Simulation summary

DFT (LDA) gives post-perovskite calcium ruthenium trioxide an E_f of -2.32 eV/atom. Experimentally, LiNbO3 (R3c) has a formation enthalpy of -1338 kJ/mol. vdW-DF-cx predicts that ilmenite lithium metaniobate (remark: doubtful: it includes the strain energy of another functional's geometry) has an E_f of -2.75 eV/atom.